DFT results

formula; symmetry; system; theory; remark; CBM effective mass [m0]
Sn3SrBa2O9; Cmmm; -; vdW-DF-C09; -; 0.12
NbBiCa2O6; C2/m; -3% uniaxial strain along [010]; PBEsol; doubtful; 0.50